{"compound": "LaBiSe₃", "space_group": "P2₁/m", "method": "r²SCAN+D4", "volume [Å³/atom]": 26.8}